Calculated properties

Formula; Case; Functional; Remark; BE(Hf 4f7/2) relative to E_vac of the surface prior to adsorption (single-line experimental calibration) [eV]
fluorinated monoclinic HfO2(-111), with 18.3 F per nm²; "surface Hf atom (bonded to 3 O and 4 F, and to F of the adsorbate; 2.2 Å below the adsorbate-free surface's top heavy atom) beside reacted F2 (split into 2 × F (on Hf)), coverage 0.76 per nm²"; r2SCAN ΔSCF on r2SCAN+rVV10 geometries; "its lab check passed, but had no case like this; the surface is metastable, as it has a lower form; its calibration, in a metal, may not carry over; other products may be lower; less sure for a transition metal in a compound"; 25.03